RuSbAs [P21/c], temperature: 300 by derived from AMSET without the carriers' screening of phonons (r²SCAN's bands fitted to HSE06's, with spin-orbit coupling), and from the phonons' Boltzmann equation (r²SCAN+rVV10) → peak n-type ZT at 600 K with the lattice thermal conductivity scaled from 300 K 0.18
bismuth gallium oxide Bi2GaO5 [C2/c], (11-1) surface by DFT-r2SCAN → surface formation energy 0.6 J m-2
GeSiS4 [I-4] by DFT-r2SCAN → crystal density 2.72 g/cm^3, energy above the lowest-energy combination of other phases 9 meV per atom, cohesive energy 3.97 eV per atom
PaTa2B3O12 [C2/c], temperature: 300 by DFT-r2SCAN → r2SCAN Boltzmann-transport lattice thermal conductivity κ_l along the best-conducting direction at 300 K 16.92 W/mK, lattice contribution to the thermal conductivity at 300 K (directional average, single isotope per element, r2SCAN + BTE) 14.58 W/mK, four-phonon scattering fraction for heat-carrying modes at 300 K from the Boltzmann transport equation with r2SCAN 2.9 %, phonon MFP at 50% of cumulative κ_L at 300 K from the Boltzmann transport equation with r2SCAN 105.8 nm, a-axis lattice thermal conductivity at 300 K (r2SCAN, phonon BTE) 15.90 W/mK, b-axis κ_l at T = 300 K obtained by solving the BTE with the r²SCAN functional 12.31 W/mK
Ni4O3(O2) [R-3m], (01-18) surface by r²SCAN+U → surface formation energy 1.1 J m-2
scandium titanium nitride ScTi3N3 [Cm], (101) surface by DFT-r2SCAN → surface formation energy 1.8 J m-2
α-manganese monotelluride [P63/mmc] by r²SCAN+rVV10 → phonon MFP at 50% of cumulative κ_L at 300 K from the Boltzmann transport equation with r2SCAN 6.7 nm, four-phonon scattering fraction for heat-carrying modes at 300 K from the Boltzmann transport equation with r2SCAN 14.2 %
calcium metaborate-I by DFT-r2SCAN → highest Γ-point phonon frequency without LO–TO splitting 1604 cm^-1, intensity of the strongest IR band in the 770–1250 cm⁻¹ region relative to the total IR intensity at all frequencies 34 %, maximum IR mode intensity (770–1250 cm⁻¹) 1996 km/mol per formula unit, total IR intensity per unit volume between 770 and 1250 cm⁻¹ 26.15 km/mol per Å³, ν of the strongest IR band within 770–1250 cm⁻¹ 1163 cm^-1